Simulation summary

crystal  space group  system  theory  remark  maximum zone-center phonon frequency (no LO-TO splitting) [cm^-1]
A15 Cr3Si  -  -3% biaxial strain in the (111) plane, other dimensions held  DFT-r2SCAN  without LO-TO splitting  479
ordered In0.4Al0.6P  No. 119  at 3 GPa  DFT (LDA)  without LO-TO splitting  465
K4OCl2  No. 139  -  N12  without LO-TO splitting  299
PtGe  No. 198  -  DFT-PBEsol  without LO-TO splitting  193